First-principles data

- PdAs2/3C-SiC(001) Schottky contact: r²SCAN interface energy 1.20 J/m²
- TiN/BAs(110) Schottky contact: r²SCAN interface energy 2.53 J/m²
- Sc3In/AlGaN2(0001) Schottky contact: r²SCAN interface energy -1.54 J/m²
- ReO3 on 6H-SiC(000-1): r²SCAN interface energy -4.21 J/m²
- VCoSi/InGaAs2(110) Schottky contact: r²SCAN interface energy 1.65 J/m²
- YRh5/CdTe(110) Schottky contact: r²SCAN interface energy -0.02 J/m²
- MoAl5 on Ge(001): r²SCAN interface energy 1.15 J/m²
- YSn3 on BeTe(110): r²SCAN interface energy -0.12 J/m²
- ZrCr2/6H-SiC(000-1) Schottky contact: r²SCAN interface energy 0.28 J/m²
- HfGa3/Ga2AsSb(001) Schottky contact: r²SCAN interface energy 0.95 J/m²
- Re/AlGaSb2(001) Schottky contact: r²SCAN interface energy 1.35 J/m²
- Rh/BAs(110) Schottky contact: r²SCAN interface energy -0.09 J/m²
- LaSn3/CdSe(0001) Schottky contact: r²SCAN interface energy -0.37 J/m²
- Sc3RuC4 on GaN(10-10): r²SCAN interface energy 0.99 J/m²
- Ti3Pd5/InGaP2(001) Schottky contact: r²SCAN interface energy 0.00 J/m²
- ZrN/β-Ga2O3(-201) Schottky contact: r²SCAN interface energy -1.53 J/m²
- TiAl/AlGaN2(0001) Schottky contact: r²SCAN interface energy -0.09 J/m²
- FeB4/In2AsP(001) Schottky contact: r²SCAN interface energy 2.01 J/m²
- ZrGe2/AlN(10-10) Schottky contact: r²SCAN interface energy 2.20 J/m²
- LaPd3/4H-SiC(0001) Schottky contact: r²SCAN interface energy 1.38 J/m²
- Zr2Ga/GaN(000-1) Schottky contact: r²SCAN interface energy -2.21 J/m²
- ScSe/O-terminated diamond(001) Schottky contact: r²SCAN interface energy -5.04 J/m²
- NiSi on Si(110), with segregated Ca: r²SCAN interface energy 0.95 J/m²
- HfSi on GaAs(001): r²SCAN interface energy 0.96 J/m²